DFT results

Q: What does r2SCAN give for aluminum at the nickel position (Al_{Ni}) in NiZrGeAs (P4/nmm) (1 in 8)?
A: The a is 3.714 Å, the c lattice constant is 9.411 Å, the avg. dopant–NN distance (8 neighbors) is 2.504 Å and the volume change per atom is 0.781 %.

Q: What does r2SCAN+D3(BJ) give for phosphorus at the sulfur position (P_{S}) (site 1 of 3) in Pt3TeS3Se2 (P3m1) (1 in 12)?
A: The a is 3.695 Å, the c lattice constant is 15.21 Å, the avg. dopant–NN distance (3 neighbors) is 2.414 Å and the volume change per atom is -0.477 %.

Q: What does r2SCAN give for Sr3Ca3SnS8 (R-3m)?
A: The a is 8.173 Å and the c lattice constant is 20.49 Å.

Task: estimate the rVV10 result for Bi3InTe6 (Cm).
Answer: a 7.713 Å, lattice constant b 4.490 Å and c lattice constant 20.53 Å